DFT results

RPBE predicts that migration of germanium in the plane of the coincidence interface between Rh(111) and the Ti-terminated (111) face of TiN (16:13 surface unit cells, twist angle 13.9°, in-plane strain in TiN of -0.4% and -0.4%) (remark: the same calculation in r2SCAN missed its lab check; an idealized interface) has a substitutional Ge energy relative to the most stable Ge site there of 0.00 eV.